Compound; System; Method; Remark; Result
N-vacancy defect near the interface between Al2O3 and GaN(0001); 1.5 Å deep in GaN from interface 1, the Ga-polar (0001) face of GaN in contact with Al2O3, 4-fold Ga coordinated; DFT-r2SCAN; "one site in one model; one charge is only metastable; not converged with the cell's size; the same calculation in HSE06 missed its lab check"; "transition level above valence band of GaN (-1/-2) 3.42 eV; transition level above valence band of GaN (-1/-3) 3.46 eV; transition level above valence band of GaN (-2/-3) 3.51 eV"
N vacancy close to the SiO2/GaN interface for the two polar orientations of GaN; 3.9 Å deep in GaN from interface 1, the Ga-polar (0001) face of GaN in contact with SiO2, 4-fold Ga coordinated; HISS; "one site in one model; a metastable level in HSE06; the same calculation in HSE06 missed its lab check"; transition level above valence band of GaN (+2/+1) 0.86 eV
H_i near the Si3N4/GaN interface, both polar faces of GaN; 0.0 Å into the amorphous Si3N4 from interface 2, the N face, (000-1), of GaN against Si3N4, bonded to 1 N at charge +1, bonded to 1 N at charge -1; DFT-HSE06; "one site in one model; a metastable level; the H stays a proton, with its electrons on the stack's own atoms; this method missed its lab check"; "transition level above valence band of GaN (0/-1) 0.73 eV; transition level below conduction band of GaN (0/-1) 2.48 eV; transition level above valence band of amorphous Si3N4 (0/-1) 0.44 eV; transition level below conduction band of amorphous Si3N4 (0/-1) 4.00 eV"